Calculated properties

When monoclinic Co3 Ni2 O8 (100) (C2/m) (Ni-terminated, with 2 O beneath) is calculated with r2SCAN, the E<sub>surf</sub> is 0.94 J m⁻².
We ran r2SCAN on tetragonal Cu3 Mn1 S4 (001) (I-42m) (terminated by half a layer of Cu, with 2 S beneath) and found that its E<sub>surf</sub> is 0.61 J m⁻².